compound; symmetry; case; experimental value; functional; remark; average electron effective mass [m_e]
hexagonal WSeTe; P6_3mc; freestanding sheet, 3 ML; -; rev-vdW-DF2; doubtful: the gap is so narrow that the bands may be inverted; 0.53
hexagonal InTe; P-6m2; freestanding sheet, 1-layer slab; -; LDA (VWN); -; 0.13
Zn4Te2SeS; P-42m; -; -; PBEsol+D3(BJ); -; 0.11
triclinic SnSiGe2O8; P-1; -; -; PBEsol; -; 0.26
tetragonal In2ZnTe4; I-42m; -; -; r2SCAN; -; 0.13
trigonal GaAl5N6; P31m; -; -; LDA; -; 0.30
triclinic AgCuLiTeS3I; P1; -; -; r2SCAN; -; 0.41
rhombohedral ZrAl2K2O6; R-3m; -; -; PBE; -; 0.47
monoclinic Sn2S3Se; Pm; -; -; r2SCAN+rVV10; doubtful; 0.35
β-TeO2; -; freestanding sheet, 1-layer slab; -; PBEsol+D3(BJ); -; 0.46
SnGeBi4Te8; C2/m; sheet, 2 layers; -; LDA; -; 0.09
BaPbSn2O6; Pmm2; -; -; PBEsol; -; 0.21
monoclinic Sn3SSe5; Cm; -; -; r2SCAN+D3(BJ); -; 0.34
cubic AlCl3; Pm-3m; -; -; PBEsol; -; 0.21
tetragonal SiV2MoO10; P-4; -; -; LDA+U; doubtful; 1.97
α-cristobalite SiO2; P41212; -; SiO2 (amorphous): electron mass 0.5 m_e (film, tunnelling effective mass, thermally grown thin oxide, Fowler-Nordheim tunnelling); r2SCAN; -; 0.53
trigonal BiCs3SbBr9; P3m1; -; -; r2SCAN; -; 0.38
monoclinic Al2Ga3InAs6; Pm; -; -; revPBE+D3(BJ); -; 0.05
hexagonal Ga2TeSe; P6_3mc; freestanding sheet, 2 ML; -; PBE+D3; -; 0.15
hexagonal Ga2SeS; P6_3mc; freestanding sheet, 1-layer slab; -; r2SCAN+D3(BJ); -; 0.46
β-VLi3O4; -; -; -; PBE+U; doubtful; 7.37
monoclinic Al2GaInO6; Cm; -; -; PBEsol; -; 0.29
monoclinic Si2Se3S; C2; -; -; PBE+D3; -; 0.49
orthorhombic Zn2Mg6Te7Se; Imm2; -; -; r2SCAN; -; 0.77
orthorhombic SiC2O6; C222; -; -; PBE+D3; doubtful; 0.62
monoclinic BiSb5Se3Te6; Cm; freestanding sheet, 1-layer slab; -; LDA; -; 0.10
monoclinic BiNa3O4; P2/c; -; -; PBE; -; 0.36
orthorhombic Al2SbAs; Pmn2_1; -; -; PBEsol; -; 0.35
monoclinic Sn2SSe; P2_1/m; freestanding sheet, 2 ML; -; LDA; -; 0.16
trigonal ZnHgCdS3; P3m1; -; -; PBE; -; 0.07
tetragonal SnZrPb2O6; P4mm; -; -; PBE; -; 0.42
In2GaAl2As5; R3m; -; -; AM05; -; 0.04